Relaxed structures from a DFT study of vanadium (V, which isn't a vacancy) on B's site in BN (F-43m)

They can include metastable forms, forms that only their symmetry keeps from distorting, and reference structures, such as a clean host or a free molecule. Many lattices were held, and may come from another functional. Learned potentials proposed many of the starting structures, and made any amorphous part.

A supercell with the defect (107 B, 108 N and 1 V atoms, charge +1, net moment 1 μB), relaxed in HSE06:
216
Lattice="0 10.8294 0 -10.8294 0 0 0 0 10.8294" pbc="T T T"
B -7.206 0 0
B -3.624 0 0
B -5.415 1.81 0
B -8.968 1.856 0.004
B -7.203 3.626 0
B -3.626 3.626 0
B 0 3.619 0
B -9.021 5.415 0
B -5.415 5.415 0
B -1.809 5.415 0
B -7.203 7.203 0
B -3.626 7.203 0
B 0 7.211 0
B -5.415 9.02 0
B -1.861 8.974 0.004
N -6.314 0.904 0.904
N -2.719 0.905 0.906
N -8.092 2.736 0.906
N -4.516 2.712 0.905
N -0.903 2.71 0.902
N -9.926 4.514 0.904
N -6.311 4.519 0.904
N -2.71 4.515 0.904
N -8.119 6.314 0.904
N -4.518 6.311 0.904
N -0.904 6.316 0.903
N -9.926 8.119 0.902
N -6.313 8.117 0.905
N -2.738 8.094 0.905
N -8.11 9.924 0.906
N -4.516 9.925 0.904
N -9.782 1.022 1.023
N -1.047 9.808 1.021
B -5.415 0 1.81
B -10.826 1.849 1.85
B -7.202 1.813 1.813
B -3.621 1.812 1.812
B -9.016 3.625 1.811
B -5.414 3.615 1.809
B -1.811 3.618 1.811
B -7.216 5.416 1.808
B -3.614 5.413 1.808
B 0 5.415 1.808
B -9.018 7.212 1.811
B -5.416 7.214 1.809
B -1.814 7.204 1.811
B -7.208 9.017 1.812
B -3.628 9.016 1.813
B -0.004 8.98 1.849
B -8.968 0.004 1.856
B -1.861 10.826 1.855
N -8.092 0.905 2.736
N -4.516 0.904 2.712
N -0.903 0.902 2.71
N -9.923 2.73 2.73
N -6.312 2.712 2.712
N -2.709 2.709 2.709
N -8.119 4.517 2.712
N -4.513 4.513 2.71
N -0.904 4.514 2.71
N -9.926 6.315 2.71
N -6.317 6.316 2.71
N -2.711 6.313 2.711
N -8.12 8.12 2.709
N -4.517 8.117 2.712
N -0.907 8.1 2.73
N -9.926 9.928 2.71
N -6.313 9.925 2.712
N -2.738 9.924 2.736
B -7.203 0 3.626
B -3.626 0 3.626
B 0 0 3.619
B -9.016 1.811 3.625
B -5.414 1.809 3.615
B -1.811 1.811 3.618
B -7.216 3.614 3.614
B -3.613 3.613 3.613
B 0 3.623 3.623
B -9.022 5.416 3.614
B -5.415 5.415 3.612
B -1.808 5.414 3.614
B -7.217 7.216 3.613
B -3.613 7.216 3.614
B 0 7.206 3.623
B -9.018 9.018 3.618
B -5.416 9.021 3.615
B -1.814 9.018 3.625
N -9.926 0.903 4.514
N -6.311 0.904 4.519
N -2.71 0.904 4.515
N -8.119 2.711 4.517
N -4.513 2.71 4.513
N -0.904 2.71 4.514
N -9.926 4.517 4.517
N -6.316 4.513 4.514
N -2.709 4.513 4.513
N -8.121 6.317 4.513
N -4.513 6.316 4.514
N -0.904 6.312 4.517
N -9.926 8.119 4.514
N -6.317 8.12 4.513
N -2.711 8.118 4.517
N -8.119 9.925 4.515
N -4.518 9.925 4.519
N -0.904 9.926 4.514
B -9.021 0 5.415
B -5.415 0 5.415
B -1.809 0 5.415
B -7.216 1.808 5.416
B -3.614 1.808 5.414
B 0 1.808 5.415
B -9.022 3.614 5.416
B -5.415 3.612 5.415
B -1.808 3.614 5.414
B -7.218 5.415 5.415
B -3.612 5.415 5.415
B 0 5.415 5.415
B -9.022 7.215 5.414
B -5.415 7.217 5.415
B -1.808 7.216 5.416
B -7.216 9.021 5.414
B -3.614 9.021 5.416
B 0 9.021 5.415
N -8.119 0.904 6.315
N -4.518 0.904 6.311
N -0.904 0.903 6.316
N -9.926 2.71 6.315
N -6.317 2.71 6.316
N -2.711 2.711 6.313
N -8.121 4.513 6.317
N -4.513 4.513 6.316
N -0.904 4.517 6.313
N -9.926 6.312 6.313
N -6.316 6.316 6.316
N -2.709 6.317 6.317
N -8.119 8.118 6.313
N -4.513 8.12 6.316
N -0.904 8.119 6.315
N -9.926 9.926 6.316
N -6.311 9.925 6.311
N -2.71 9.925 6.315
B -7.203 0 7.204
B -3.626 0 7.204
B 0 0 7.211
B -9.018 1.811 7.212
B -5.416 1.809 7.214
B -1.814 1.811 7.205
B -7.217 3.613 7.217
B -3.613 3.614 7.216
B 0 3.623 7.207
B -9.022 5.414 7.216
B -5.415 5.415 7.217
B -1.808 5.416 7.216
B -7.216 7.216 7.216
B -3.613 7.216 7.216
B 0 7.206 7.206
B -9.016 9.018 7.205
B -5.414 9.021 7.214
B -1.811 9.018 7.212
N -9.926 0.902 8.119
N -6.313 0.904 8.117
N -2.738 0.905 8.094
N -8.12 2.709 8.12
N -4.517 2.712 8.117
N -0.907 2.73 8.1
N -9.926 4.514 8.119
N -6.317 4.513 8.12
N -2.711 4.517 8.118
N -8.119 6.313 8.118
N -4.513 6.316 8.12
N -0.904 6.315 8.119
N -9.923 8.099 8.1
N -6.312 8.117 8.117
N -2.709 8.12 8.12
N -8.092 9.924 8.094
N -4.516 9.925 8.117
N -0.903 9.927 8.119
B -5.415 0 9.02
B -1.862 0.004 8.974
B -7.208 1.812 9.018
B -3.628 1.813 9.016
B -0.004 1.849 8.98
B -9.018 3.618 9.018
B -5.416 3.615 9.021
B -1.814 3.625 9.018
B -7.216 5.413 9.021
B -3.614 5.416 9.021
B 0 5.415 9.021
B -9.016 7.204 9.018
B -5.414 7.214 9.021
B -1.811 7.212 9.018
B -10.826 8.98 8.98
B -7.202 9.016 9.016
B -3.621 9.017 9.018
B -8.968 10.825 8.974
N -1.049 1.023 9.807
N -9.781 9.806 9.807
N -8.11 0.905 9.924
N -4.516 0.904 9.925
N -9.926 2.71 9.928
N -6.313 2.712 9.925
N -2.738 2.736 9.924
N -8.119 4.515 9.925
N -4.518 4.519 9.925
N -0.904 4.514 9.926
N -9.926 6.316 9.926
N -6.311 6.311 9.925
N -2.71 6.314 9.925
N -8.092 8.093 9.924
N -4.516 8.117 9.925
N -0.903 8.119 9.928
N -6.314 9.925 9.925
N -2.72 9.924 9.924
V 0.001 0.001 10.828
B -1.862 1.856 10.826
B -8.968 8.973 10.826
